First-principles data

- PbGd$_2$NiO$_5$ (space group Immm): BEEF-vdW density of electronic states g(E) within roughly 0.2 eV on either side of the Fermi level 0.093 states/eV per atom, spin polarisation near the Fermi level 35.71 %, highest spin moment of any atom 6.758 μB
- Al$_4$NP$_2$Sb (space group Ima2): DFT-r2SCAN density of electronic states g(E) within roughly 0.4 eV on either side of the Fermi level 0.188 states/eV per atom, relative energy taking the Pm atomic ordering with 46% unlike-species pairs as zero 6.962 meV per atom
- Zr$_3$TaSe$_8$ (space group P2/m): DFT-r2SCAN (remark: doubtful: it includes the strain energy of another functional's geometry) energy per atom referenced to the R-3m atomic arrangement 3.646 meV per atom
- LiMgPtPb (space group F-43m): MACE-MPA-0 (machine-learned potential) isotropic aggregate V$_P$ 3.245 km/s, v$_t$ (polycrystal) 1.654 km/s, Debye temperature derived from elastic moduli 209.9 K
- Co$_4$Pd$_4$PtCu$_4$ (space group I4/m): EAM (force field) (remark: without LO-TO splitting) highest Γ-point phonon frequency 243 1/cm
- VPt$_5$ (space group P4/mmm): MS1 volume 14.4 Å^3/atom
- YNi4B (space group P6/mmm), +1% biaxial strain in the (0001) plane, other dimensions held: DFT-r2SCAN density of electronic states g(E) within roughly 0.4 eV on either side of the Fermi level 0.578 states/eV per atom, strain energy 2.834 meV per atom, average in-plane stress (tensile positive) 3.760 GPa
- La8Pd2Se2S3O (space group C2/m), at 4.5 GPa: DFT-r2SCAN maximum first-shell Se–neighbour separation r$_{max}$ 3.118 Å, relative change in volume ΔV/V$_0$ -5.253 %
- SnPb7Se4Te4 (space group Pm), -1.6% biaxial strain in the (010) plane: r2SCAN+rVV10 lattice constant a 8.779 Å, length of lattice vector b 4.506 Å, lattice constant c 13.15 Å, mass per unit volume 8.091 g/cm3, mean nearest-neighbor separation 3.071 Å, shortest Sn–neighbor distance in the first coordination shell 3.000 Å
- Rh4AgCu (space group Amm2), on the lattice of Co4AgCu: DFT-PBEsol Debye temperature derived from elastic moduli 450.0 K
- Ca$_2$HgO$_2$I$_2$ (space group C2/m): LAK heat of formation -1.94 eV/atom
- LiOsBi$_2$O$_6$ (space group R3): TASK magnetic moment per atom 0.30 Bohr magnetons per atom
- LaV$_4$Cu$_3$O$_{12}$ (space group C2/m): PBE+U calculated E$_g$ sampled on the k-grid (possibly larger than the full-zone gap, set to 0 when less than 0.1 eV) 0.00 eV
- Bi (space group P6$_3$/mmc): PET-OMAD-S (machine-learned potential) energy difference ΔE with respect to the Pnma phase 101.1 meV per atom
- FePd$_3$Pt$_5$ (space group Imm2), without spin polarization: DFT-HSE06 volume 14.7 Å^3/atom
- delafossite CuGaO$_2$, -0.75% strain applied along the [11-20] axis: AM05 (remark: doubtful) harmonic mean of the directional hole effective masses 1.061 m_0